DFT results

Q: What does r2SCAN+SOC give for AuIn2Ni2 (space group P3m1, trigonal) (at 4 GPa)?
A: The electronic density of states near the Fermi level (within about 0.2 eV) is 0.487 states/eV per atom.

Task: estimate the r2SCAN result for CdMg4Pd3 (space group R-3m, rhombohedral).
Answer: electronic density of states near the Fermi level (within about 0.2 eV) 0.344 states/eV per atom

Task: estimate the HSE06 result for C2CsPdRb (space group P3m1, trigonal).
Answer: calculated direct band gap 2.561 eV

Task: estimate the HSE06 result for Al5Ni4Ti (space group P4/mmm, tetragonal) (-2% (001) biaxial strain).
Answer: electronic density of states near the Fermi level (within about 0.2 eV) 0.284 states/eV per atom

Q: What does LDA+U give for BaNiO8Te2 (space group R-3, rhombohedral) (parallel magnetic moments)?
A: The maximum local spin moment is 1.694 μB.

Q: What does r2SCAN give for CoO2Zn (space group Pmmm, orthorhombic) (remark: doubtful)?
A: The harmonic average of the effective mass of holes over crystal directions is 2.325 m0.

Q: What does PET-OMAD-S (machine-learned potential) give for AlGaIn2P4 (space group R3m, rhombohedral) (+1.6% (0001) biaxial strain)?
A: The average volume per atom is 23.3 Å³ per atom.

Task: estimate the r2SCAN result for CrF6Mn (space group R-3, rhombohedral) (keeping the CrNiF6 lattice).
Answer: average nearest-neighbor distance 1.903 Å and ⟨dNN⟩ (Mn site, 6-fold coordination) 1.916 Å